Simulation summary

Crystal	Space group	Case	Method	Remark	Result
bare Ir(111)	-	O atom (in O3Ru; bonded to Ru) of reacted RuO4 (split into O3Ru (on Ir) and O (on Ir)), coverage 0.98 per nm²	r2SCAN on r2SCAN+rVV10 geometries	other products may be lower	Bader charge of O (ground state) -0.59 e; Bader charge of O (with the core hole, counting its charge) -0.49 e; adsorbate's gain of Bader electrons with the core hole (which overstates the charge transfer) 0.95
alpha-quartz SiO2	P3221	As on Si's site next to Sn on Si's site, charge +1, atom: O with 1 As at 1.67 Å and 1 Sn at 2.00 Å, 1.7 Å from the defect	r²SCAN	-	Bader charge of O (ground state) -1.17 e; change in the Bader charge of O (from the perfect crystal) 0.45 e
hydroxylated (0001) surface of α-Al2O3 with a bridging OH density of 15.3 nm⁻²	-	surface O atom (bonded to 2 Al, and to Mo of the adsorbate; 0.1 Å below the adsorbate-free surface's top heavy atom; one of 2 alike) beside the adsorbed product of the step O-H* + O-MoF5* → (O)2MoF4* + HF (earlier: MoF6 binds at O-H and loses F as HF), 0.73 nm⁻² coverage	r2SCAN on r2SCAN+rVV10 geometries	the product may have lower forms	Bader charge of O (ground state) -1.24 e; Bader charge of O (with the core hole, counting its charge) -0.80 e
hydroxylated monoclinic HfO2 (-111) facet with 2.3 terminal OH and 2.3 μ-OH groups per nm²	-	surface O atom (bonded to H and Hf, and to In of the adsorbate; 0.1 Å above the adsorbate-free surface's top heavy atom) beside intact adsorbed InMe3, 0.76 nm⁻² coverage	r2SCAN on r2SCAN+rVV10 geometries	-	Bader charge of O (ground state) -1.29 e; Bader charge of O (with the core hole, counting its charge) -0.82 e
amorphous Si3N4 with 4.3 NH2 and 4.3 NH per nm²	-	O atom (in C9H10O2Ru; bonded to C, and to Si of the surface) of reacted RuCpEt(CO)2 (inserted into a surface Si-N bond), coverage 0.86 per nm²	r2SCAN on r2SCAN+rVV10 geometries	one small patch, and a learned potential made the glass; the surface is metastable, as it has a lower form; other products may be lower	Bader charge of O (ground state) -1.42 e; Bader charge of O (with the core hole, counting its charge) -0.84 e; adsorbate's gain of Bader electrons with the core hole (which overstates the charge transfer) 0.24
Si(100)-(2×1), with one OH and one H on each dimer, and every OH on the same side of the row	-	surface O atom (bonded to H and Si, and to Mo of the adsorbate; donating an H bond to O; level with the adsorbate-free surface's top heavy atom) beside intact adsorbed MoO2Cl2, coverage 0.85 per nm²	r2SCAN on r2SCAN+rVV10 geometries	at best metastable, as a reacted form is lower	Bader charge of O (ground state) -1.43 e; Bader charge of O (with the core hole, counting its charge) -0.97 e
A-lanthana	-	Sb-on-La substitution, charge -2, on the O site with 4 La at 2.37 to 2.45 Å, atom: O with 1 Sb at 2.17 Å, 5 La at 2.54 to 3.00 Å and 1 O at 2.78 Å, 2.2 Å from the defect	r²SCAN	-	Bader charge of O (ground state) -1.37 e; change in the Bader charge of O (from the perfect crystal) 0.07 e
clean Rh(111)	-	O atom (bonded to C; one of 2 alike) of intact adsorbed CoCp(CO)2, 1.01 nm⁻² coverage	r2SCAN on r2SCAN+rVV10 geometries	at best metastable, as a reacted form is lower	Bader charge of O (ground state) -1.16 e; Bader charge of O (with the core hole, counting its charge) -0.75 e; adsorbate's gain of Bader electrons with the core hole (which overstates the charge transfer) 0.87
β-gallium(III) oxide	C2/m, no. 12	W-on-Ga substitution, charge +3, on the Ga site with 6 O at 1.94 to 2.07 Å, atom: O with 1 W at 1.94 Å and 3 Ga at 1.95 to 2.26 Å, 1.9 Å from the defect	r²SCAN	-	Bader charge of O (ground state) -1.24 e; change in the Bader charge of O (from the perfect crystal) 0.07 e
ZnO (zinc oxide)	-	Zn-site vacancy paired with an In-on-Zn substitution, charge -1, atom: O with 2 Zn at 1.91 Å and 1 In at 1.99 Å, 2.0 Å from the defect	r²SCAN	-	Bader charge of O (ground state) -1.23 e; change in the Bader charge of O (from the perfect crystal) 0.04 e
HfZrO4 (HZO)	Pc, no. 7	O interstitial, polar orthorhombic phase, Hf and Zr in alternate (001) planes, charge 0, on the O site with 2 Zr at 2.04 to 2.16 Å and 1 Hf at 2.13 Å, atom: O with 1 O at 1.46 Å, 2 Hf at 2.09 to 2.74 Å and 2 Zr at 2.17 to 2.84 Å, part of the defect	r²SCAN	-	Bader charge of O (ground state) -0.70 e
hydroxylated monoclinic ZrO2(001), with 7.5 bridging OH per nm²	-	O atom (in ClMoO2; bonded to Mo) of the adsorbed product of the step O-H* + MoO2Cl2 → O-MoO2Cl* + HCl, coverage 0.93 per nm²	r2SCAN on r2SCAN+rVV10 geometries	the product may have lower forms	Bader charge of O (ground state) -0.78 e; Bader charge of O (with the core hole, counting its charge) -0.51 e; adsorbate's gain of Bader electrons with the core hole (which overstates the charge transfer) 0.42
amorphous InGaZnO4 with a surface OH density of 6.9 nm⁻²	-	surface O atom (bonded to H and Ga, and to Sn of the adsorbate; 1.1 Å below the adsorbate-free surface's top heavy atom) beside intact adsorbed Sn(NMe2)4, 0.86 nm⁻² coverage	r2SCAN on r2SCAN+rVV10 geometries	one small patch, and a learned potential made the glass; the surface is metastable, as it has a lower form; at best metastable, as a reacted form is lower	Bader charge of O (ground state) -1.31 e; Bader charge of O (with the core hole, counting its charge) -1.02 e
rutile titanium dioxide	P4_2/mnm, no. 136	Mg-on-Ti substitution, charge -2, atom: O with 2 Ti at 1.87 to 1.88 Å and 1 Mg at 2.04 Å, 2.0 Å from the defect	r²SCAN	-	Bader charge of O (ground state) -1.19 e; change in the Bader charge of O (from the perfect crystal) -0.02 e
bare CoSi2(111), ending in a Si-Co-Si trilayer	-	O atom (bonded to C, and to Si of the surface) of intact adsorbed Mo(CO)6, coverage 0.91 per nm²	r2SCAN on r2SCAN+rVV10 geometries	at best metastable, as a reacted form is lower	Bader charge of O (ground state) -1.33 e; Bader charge of O (with the core hole, counting its charge) -0.84 e; adsorbate's gain of Bader electrons with the core hole (which overstates the charge transfer) 0.83
Ru(0001), with a quarter layer of O in hcp hollows (2×2)	-	O atom (bonded to C, and to Ru of the surface) of intact adsorbed tBuCOOH, coverage 0.99 per nm²	r2SCAN on r2SCAN+rVV10 geometries	-	Bader charge of O (ground state) -1.21 e; Bader charge of O (with the core hole, counting its charge) -0.74 e; adsorbate's gain of Bader electrons with the core hole (which overstates the charge transfer) 0.49
Mo(110)-(2×1)-O (θ = 1/2, 3-fold hollow sites)	-	surface O atom (bonded to 3 Mo, and to Zr of the adsorbate; 0.1 Å above the adsorbate-free surface's top heavy atom; one of 2 alike) beside intact adsorbed ZrCp(NMe2)3, 0.89 nm⁻² coverage	r2SCAN on r2SCAN+rVV10 geometries	at best metastable, as a reacted form is lower	Bader charge of O (ground state) -1.20 e; Bader charge of O (with the core hole, counting its charge) -0.81 e
(010)-oriented monoclinic HfO2 between two (001)-oriented TiN electrodes with O added at an areal density of 3.7 nm⁻²	-	O atom (bonded to 1 Ti at 2.08 Å and 3 Hf at 2.19 to 2.25 Å; 2.8 Å from the defect's centre; 2.1 Å into the monoclinic HfO2(010) from the electrode's outer plane) at an O vacancy (2.0 Å into the monoclinic HfO2(010) from the electrode's outer plane) in a stack	r²SCAN	one small model of the interface; includes a wider rearrangement of the stack; atoms move off their sites; the defect has rebonded away from its first site	Bader charge of O (ground state) -1.37 e; gain of electrons on the atom with a core hole (in the bands within about 1 eV of the Fermi level) -0.01
hafnon (hafnium silicate)	-	Ti-on-Hf substitution, net charge 0 e	r²SCAN	-	Bader charge of O (mean over 4 atoms 2.0 Å from the defect's centre) -1.44 e; Bader charge of O (mean over 4 atoms 2.2 Å from the defect's centre) -1.44 e; Bader charge of Si (mean over 2 atoms 3.0 Å from the defect's centre) 3.18 e; Bader charge of Si (mean over 4 atoms 3.6 Å from the defect's centre) 3.18 e; Bader charge of Hf (one atom 3.6 Å from the defect's centre) 2.74 e
metal-insulator-metal stack (amorphous Al2O3, Mo(110) electrodes, O excess of 6.2 atoms/nm²)	-	O atom (bonded to 3 Al at 1.76 to 1.87 Å; 2.7 Å from the defect's centre; 3.7 Å into the amorphous Al2O3 from the electrode's outer plane) at an O vacancy (1.2 Å outside the electrode's outer plane) in a stack	r²SCAN	one small model of the interface; the stack has a lower, rebuilt form	Bader charge of O (ground state) -1.73 e; gain of electrons on the atom with a core hole (in the bands within about 1 eV of the Fermi level) 0.00
clean Al(111)	-	O atom (bonded to H and C, and to Al of the surface) of intact adsorbed MeOH, 0.91 nm⁻² coverage	r2SCAN on r2SCAN+rVV10 geometries	-	Bader charge of O (ground state) -1.34 e; Bader charge of O (with the core hole, counting its charge) -1.02 e; adsorbate's gain of Bader electrons with the core hole (which overstates the charge transfer) 0.57
TiN(111)/o-Hf0.5Zr0.5O2/TiN(111) capacitor with 5.6 excess O atoms/nm²	-	O atom (bonded to 1 Hf at 2.03 Å and 3 Ti at 2.12 to 2.15 Å; 3.1 Å from the defect's centre; 1.2 Å outside the electrode's outer plane that the polarization points towards) at Al on Hf's site (3.1 Å into the orthorhombic Hf0.5Zr0.5O2 from the electrode's outer plane that the polarization points towards) in a stack	r²SCAN	one small model of the interface; the oxide has a head-to-head domain wall	Bader charge of O (ground state) -1.39 e
gaseous tris(acetylacetonato)iridium (Ir(acac)3)	-	O atom (bonded to C and Ir; one of 6 alike), molecule in isolation	r2SCAN on r2SCAN+rVV10 geometries	-	Bader charge of O (ground state) -1.10 e; Bader charge of O (with the core hole, counting its charge) -0.68 e
monoclinic HfO2(010) between W(110) electrodes	-	O atom (bonded to 3 Hf at 2.03 to 2.15 Å; 4.4 Å into the monoclinic HfO2(010) from the electrode's outer plane) in a stack	r²SCAN	one small model of the interface	Bader charge of O (ground state) -1.34 e; gain of electrons on the atom with a core hole (in the bands within about 1 eV of the Fermi level) 0.00